First-principles data

Q: What does r²SCAN+SOC give for Cd3Pt4Cu in I4/mmm (remark: doubtful: it includes the strain energy of another functional's geometry)?
A: The E_form is -0.29 eV per atom.